First-principles data

crystal & symmetry & case & functional & mean separation of the defect's nitrogen atom from 4 neighbouring scandium atoms [Å] & net spin magnetic moment [μB] \\
\hline
cubic Sc$_{2}$O$_{3}$ & Ia$\bar{3}$ & nitrogen at the oxygen position (N$_{\mathrm{O}}$), charge -1, C1 symmetry & DFT (r2SCAN) & 2.068 & 0 \\